Calculated properties

DFT (LDA) predicts that triclinic Na2AsPS4 (space group P1, No. 1) has an effective mass of electrons of 0.48 mₑ.